{"formula": "monoclinic TiIrSn", "sg": "Cm, monoclinic", "xc": "DFT-r2SCAN", "average volume per atom [Å³/atom]": 18.8}
{"formula": "monoclinic ScMoO4F", "sg": "C2/m, monoclinic", "xc": "DFT-r2SCAN", "CBM effective mass [m_0]": 1.80}